{"compound": "trigonal lithium hexafluorostannate", "space_group": "P321, trigonal", "system": "biaxially strained by +2% in the (10-10) plane", "method": "GAM", "calculated electronic band gap [eV]": 5.65}
{"compound": "tetragonal RuFe2Al3", "space_group": "P4/mmm, tetragonal", "method": "r²SCAN+SOC", "magnetic moment [Bohr magnetons per atom]": 0.52}